Calculations on SrZr₂Pt₂ (I4/mmm, tetragonal) with DFT-r2SCAN yield an average DOS within approximately ±0.2 eV of the Fermi level of 0.511 states/eV per atom, an orientationally averaged unscreened plasma frequency of 3.487 eV, a Drude ħω_p (ab-plane component) of 3.551 eV, a free-carrier plasma energy in the c direction of 3.354 eV, a (ρλ)_avg over directions of 19.22 10⁻¹⁶ Ω m² and a resistivity–mean free path product in the basal plane of 19.34 10⁻¹⁶ Ω m².
Calculations on Cs₂ZrBr₅I (I4mm, tetragonal) (+1.6% equibiaxial strain in (100)) with SevenNet-l3i5 (machine-learned potential) yield a V/N of 42 Å3/atom.
Calculations on BSiAsN₄ (R3, rhombohedral) (same cell size and shape as BSiPN₄) with DFT-HSE06 yield a calculated bandgap of 5.9 eV.
With r2SCAN-L, we obtain for InAl2N3 (P3m1) (-2% uniaxial strain along [0001]) a V/N of 12 Å3/atom.
With DFT-PBEsol, we obtain for HfTiGe₄ (Amm2, orthorhombic) a V/N of 17 Å3/atom.
Calculations on MnFeF₆ (R-3, rhombohedral) with DFT-PBEsol (remark: not the ground state) yield a ΔEf of -2.2 eV atom⁻¹.
With PET-MAD-S 1.6+D3(BJ) (machine-learned potential), we obtain for Sr₄SSe₃ (Pmmm, orthorhombic) (remark: without LO-TO splitting) a top zone-centre optical mode of 219 cm^-1.
Calculations on ZrHfGe₂Sb₂ (P4mm, tetragonal) with HISS yield an average DOS within approximately ±0.2 eV of the Fermi level of 0.270 states/eV per atom.
With v2-sregTM, we obtain for MgS (F-43m) a calculated minimum direct energy gap of 3.764 eV.
Calculations on BeZn₄S₅ (I-4m2, tetragonal) (+2.4% equibiaxial strain in (001)) with DFT-PBEsol yield a V/N of 18 Å3/atom.
With DFT-PBEsol, we obtain for Na₂ZnSiSe₄ (I-42m, tetragonal) a C13 of 13.23 GPa, a C33 of 95.93 GPa, a C44 of 14.61 GPa and a Poisson's ratio (Voigt–Reuss–Hill average) of 0.291.
With DFT-r2SCAN, we obtain for HgZn₂Sn₂Te₅ (Imm2, orthorhombic) (remark: doubtful) an average DOS within approximately ±0.2 eV of the Fermi level of 0.255 states/eV per atom.